Computed values

ordered PdGe₀.₅Si₀.₅(010) slab (P2₁/m, No. 11), 3.5 Å film / GGA-PBEsol / mean distance to the closest neighbouring atom: 2.392 Å / slab thickness d between the centres of the outermost atoms: 3.002 Å / shortest interatomic distance d_min: 2.355 Å
GaAl₂In₃S₆, two-dimensional structure / GGA-PBEsol / mean distance to the closest neighbouring atom: 2.411 Å / thickness t measured between outermost atomic centres: 4.941 Å / lattice parameter along the a axis: 6.386 Å / average distance from Ga to its 4 nearest neighbors: 2.461 Å / average distance from Al to its 4 nearest neighbors: 2.417 Å